DFT results

1. rearranged amorphous Al2O3 with OH, then modified by replacing OH with F (3.6 per nm²), recoil ejection of AlF from the surface, collective kick of the AlF unit (shared ligands in) along the surface normal, outward, 4 Al–O and 1 F–Al bonds to the surface, Al at −2.39 Å relative to the highest atom, 1.11 nm² cell, 0 K: HSE06 on r2SCAN geometries (remark: not checked against measurements; a learned potential made the glass) unrelaxed removal energy of neutral AlF (all atoms fixed) 13.73 eV
2. rearranged form of bare monoclinic HfO2(001), then modified (O replaced by 2 Cl: 2.8 per nm²), recoil ejection of HfCl from the surface, kick along the outward normal to the group HfCl as a whole with ligands that it shared with its neighbours, which has 4 Hf-O, 1 Hf-Cl and 1 Cl-Hf bonds to the surface and whose Hf lies 3.39 Å below the highest atom, 1.06 nm² cell at 0 K: HSE06 on r2SCAN geometries (remark: not checked against measurements) unrelaxed removal energy of neutral HfCl (all atoms fixed) 20.94 eV